Ag3SbSe3 (R3c) / PET-OMAD-S (machine-learned potential) (remark: doubtful: it relaxed to a cell whose proportions differ from the given one's by over 8%; without LO-TO splitting) / maximum zone-center phonon frequency (no LO-TO splitting) 211 1/cm
trigonal MoBr$_{6}$ (P$\bar{3}$1m), at 3 GPa / rVV10 (remark: without LO-TO splitting) / maximum zone-center phonon frequency (no LO-TO splitting) 232 1/cm